First-principles data

Pd₄Ni (space group I4/mmm) | HSE06 | average DOS within approximately ±0.2 eV of the Fermi level: 0.486 states/eV per atom | spin polarization P close to the Fermi level: -61.06 % | highest spin moment of any atom: 1.350 μ_B
Co7Pt (space group Fm-3m), +1% biaxial strain in the (001) plane | r2SCAN | average DOS within approximately ±0.2 eV of the Fermi level: 0.815 states/eV per atom | spin polarization P close to the Fermi level: -67.04 % | highest spin moment of any atom: 1.993 μ_B | average of the two in-plane principal stresses (tension taken as positive): 2.026 GPa
VWTi₂C₄ (space group R3̄m) | r2SCAN | average DOS within approximately ±0.2 eV of the Fermi level: 0.374 states/eV per atom
1T-PdSe2 (space group P-3m1) | revTPSS | average DOS within approximately ±0.2 eV of the Fermi level: 0.398 states/eV per atom | mean carrier speed at the Fermi energy: 5.450 10⁵ m/s
AgCuZnGeTe4 (space group I-4), -2% biaxial strain in the (001) plane | r2SCAN | average DOS within approximately ±0.2 eV of the Fermi level: 0.064 states/eV per atom | strain energy: 4.325 meV atom⁻¹ | average of the two in-plane principal stresses (tension taken as positive): -1.218 GPa
ZrRuCoAl (space group F-43m) | r2SCAN+SOC | average DOS within approximately ±0.2 eV of the Fermi level: 0.086 states/eV per atom
AuCu₃ (space group I4/mmm), +1.5% uniaxial strain along [001] | PBEsol | average DOS within approximately ±0.2 eV of the Fermi level: 0.282 states/eV per atom | mean carrier speed at the Fermi energy: 10.33 10⁵ m/s | strain energy: 0.766 meV atom⁻¹ | uniaxial normal stress (compression negative): 1.434 GPa
EuSrTi₂O₆ (space group I4̄2m), at 2 GPa | PBEsol | average DOS within approximately ±0.2 eV of the Fermi level: 1.054 states/eV per atom | spin polarization P close to the Fermi level: 86.81 % | highest spin moment of any atom: 6.428 μ_B
Cs5KP2 (space group P-6m2) | PBEsol | average DOS within approximately ±0.2 eV of the Fermi level: 0.198 states/eV per atom
RuGa (space group Immm) | LDA | average DOS within approximately ±0.2 eV of the Fermi level: 0.753 states/eV per atom | mean carrier speed at the Fermi energy: 4.229 10⁵ m/s
Ta₄Nb₃ (space group P6/mmm), on the lattice of Ta4V3 | HSE06 | average DOS within approximately ±0.2 eV of the Fermi level: 0.573 states/eV per atom | Hill-averaged shear modulus GH: 88.55 GPa | Hill-averaged Young's modulus: 242.5 GPa | elastic modulus C11: 440.2 GPa | elastic modulus C12: 242.8 GPa | elastic modulus C13: 225.1 GPa
Co₂Ag₂Ru (space group I4mm) | AM05 | average DOS within approximately ±0.2 eV of the Fermi level: 1.218 states/eV per atom | spin polarization P close to the Fermi level: -41.53 % | highest spin moment of any atom: 1.663 μ_B
Al₃N₂As (space group I4̄m2), -1.5% biaxial strain in the (001) plane | LDA | average DOS within approximately ±0.2 eV of the Fermi level: 0.125 states/eV per atom
TiAg3 (space group P4/nmm) | HSE06 | average DOS within approximately ±0.2 eV of the Fermi level: 0.272 states/eV per atom
Sc3Zr2Co2 (space group C2/m), at 4 GPa | r2SCAN | average DOS within approximately ±0.2 eV of the Fermi level: 0.970 states/eV per atom
W2Mo3Ni (space group Cm) | HISS | average DOS within approximately ±0.2 eV of the Fermi level: 0.498 states/eV per atom
LaMnP₂ (space group R3̄m), on the lattice of LaTiP2 | SCAN+rVV10 | average DOS within approximately ±0.2 eV of the Fermi level: 0.630 states/eV per atom | mean carrier speed at the Fermi energy: 4.690 10⁵ m/s | spin polarization P close to the Fermi level: 61.66 % | highest spin moment of any atom: 3.757 μ_B
indium bismuthide (space group P4/nmm) | PBEsol+D3(BJ) | average DOS within approximately ±0.2 eV of the Fermi level: 0.291 states/eV per atom | mean carrier speed at the Fermi energy: 6.614 10⁵ m/s
Mn₂Mo₃Pt₂Ni₃ (space group P4/mmm), +1% biaxial strain in the (110) plane | r2SCAN (remark: doubtful: the cell isn't fully relaxed) | average DOS within approximately ±0.2 eV of the Fermi level: 0.708 states/eV per atom | spin polarization P close to the Fermi level: 0.78 % | highest spin moment of any atom: 3.932 μ_B | average of the two in-plane principal stresses (tension taken as positive): 2.623 GPa
IrCo4Ni2 (space group R3m), -3% biaxial strain in the (0001) plane, other dimensions held | PBEsol | average DOS within approximately ±0.2 eV of the Fermi level: 1.173 states/eV per atom | spin polarization P close to the Fermi level: -38.15 % | highest spin moment of any atom: 1.617 μ_B | strain energy: 44.70 meV atom⁻¹ | average of the two in-plane principal stresses (tension taken as positive): -22.98 GPa
LuZr₄TiGe₄ (space group P4/m) | rMS-RPBEl | average DOS within approximately ±0.2 eV of the Fermi level: 0.927 states/eV per atom
InGaSe₃ (space group R3m) | BEEF-vdW | average DOS within approximately ±0.2 eV of the Fermi level: 0.255 states/eV per atom
L12 PtCo₃, on the lattice of PtCu3 | LDA | average DOS within approximately ±0.2 eV of the Fermi level: 1.271 states/eV per atom | mean carrier speed at the Fermi energy: 3.183 10⁵ m/s | spin polarization P close to the Fermi level: -61.03 % | highest spin moment of any atom: 1.720 μ_B
Mg₂Sc₂Li (space group I4/mmm), +2% biaxial strain in the (100) plane | PBEsol | average DOS within approximately ±0.2 eV of the Fermi level: 1.065 states/eV per atom | strain energy: 3.294 meV atom⁻¹ | average of the two in-plane principal stresses (tension taken as positive): 1.207 GPa